Calculated properties

According to BLYP, a neutral vacancy on the S sublattice in thenardite (sodium sulphate) (28-site supercell) has a total spin moment per cell of 6 μ_B and a highest spin moment of any atom of 1.231 μ_B.

At the WC level, Br-site Te in LiH2OBr (Cmcm) (25% Te-doped) (remark: doubtful) shows a total spin moment per cell of 0.167 μ_B and a highest spin moment of any atom of 0.054 μ_B.

According to DFT-PBE, Cd substituting for B (site 3 of 3) in B6Sb5N (P31m) (1 in 18) (remark: doubtful: the moment doesn't fit the electron count, so bands are partly filled on this k-mesh) has a total spin moment per cell of 0.672 μ_B and a highest spin moment of any atom of 0.049 μ_B.

According to DFT-PBE, a neutral Ga-on-P antisite in ordered Al0.25Ga0.75As0.25P0.75 (R3m) (32-site supercell) (remark: doubtful: the moment doesn't fit the electron count, so bands are partly filled on this k-mesh) has a total spin moment per cell of 0.858 μ_B and a highest spin moment of any atom of 0.108 μ_B.

According to WC, a neutral vacancy on the Ba sublattice in Ba2CuO2Br (R-3m) (24-site supercell) has a total spin moment per cell of 2 μ_B and a highest spin moment of any atom of 0.276 μ_B.

At the DFT (r2SCAN) level, C substituting for N (next to 6 Al) in Al3GaN4 (Pm-3m) (1 in 16) (remark: doubtful) shows a total spin moment per cell of 0.344 μ_B and a highest spin moment of any atom of 0.069 μ_B.

At the rSCAN level, Sn-site Bi (site 3 of 3) in ordered Sn0.75Ge0.25O2 (Pmmm) (1 in every 6 substituted) (remark: doubtful: the moment doesn't fit the electron count, so bands are partly filled on this k-mesh) shows a total spin moment per cell of 0.630 μ_B and a highest spin moment of any atom of 0.125 μ_B.

At the DFT-PBEsol level, a neutral vacancy on the Nb sublattice in ordered LiTa0.5Nb0.5O3 (R3) (40-site supercell) shows a total spin moment per cell of 5 μ_B and a highest spin moment of any atom of 0.819 μ_B.

According to DFT (LDA), a neutral interstitial H atom in perovskite rubidium manganese fluoride (Pm-3m) (30-site supercell) has a total spin moment per cell of 1 μ_B and a highest spin moment of any atom of 4.784 μ_B.

At the DFT-PBEsol level, a neutral vacancy on the Se sublattice (site 2 of 2) in ordered SnS1.25Se0.75 (Cm) (24-site supercell) (remark: doubtful) shows a total spin moment per cell of 0.115 μ_B and a highest spin moment of any atom of 0.020 μ_B.

At the DFT-PBEsol level, a neutral F vacancy in CaF2 (Fm-3m) (24-atom cell) shows a total spin moment per cell of 1 μ_B and a highest spin moment of any atom of 0.092 μ_B.

At the DFT (LDA) level, Mg substituting for Al (site 1 of 3) in InAlN2 (P3m1) (1 in 9) (remark: doubtful) shows a total spin moment per cell of 0.000 μ_B and a highest spin moment of any atom of 0.000 μ_B.

At the DFT-PBE level, a neutral vacancy on the Ge sublattice (site 2 of 2) in ordered Ge2.5Si0.5N4 (I-4) (28-site supercell) shows a total spin moment per cell of 4 μ_B.

According to DFT (LDA), a neutral vacancy on the Al sublattice (next to 1 Al and 3 S) in ordered AlSe0.5S0.5 (P-6m2) (32-site supercell) (remark: doubtful: the moment doesn't fit the electron count, so bands are partly filled on this k-mesh) has a total spin moment per cell of 0.554 μ_B and a highest spin moment of any atom of 0.031 μ_B.

At the DFT-PBE level, In-site Sn in indium tantalate (InTaO4) (Cmmm) (+2% biaxial strain in the (100) plane ({110} in the parent tetragonal cell), 1/4 doping) (remark: doubtful) shows a total spin moment per cell of 0.232 μ_B and a highest spin moment of any atom of 0.047 μ_B.

At the DFT-PBEsol level, a neutral vacancy on the O sublattice (site 1 of 4) in SrPbTi2O6 (Pmm2) (30-site supercell) (remark: doubtful) shows a total spin moment per cell of 0.104 μ_B and a highest spin moment of any atom of 0.047 μ_B.